Q: What does harmonic transition-state theory on rev-vdW-DF2 give for the formation of MoO2(NH2)* and HCl* from MoO2(NH2)Cl* and H* on the (001) facet of β-Mo2N terminated by both molybdenum and nitrogen (remark: this method missed its lab check on barriers; probably too high; only an estimate, as no saddle converged)?
A: The log10 of the forward rate constant in s⁻¹ (200 °C, per site at unit coverages) is -11.6, the log10 of the forward rate constant in s⁻¹ (300 °C, per site at unit coverages) is -6.9, the log10 of the forward rate constant in s⁻¹ (400 °C, per site at unit coverages) is -3.5 and the log10 of the backward rate constant in s⁻¹ (300 °C, per site at unit coverages) is 13.1.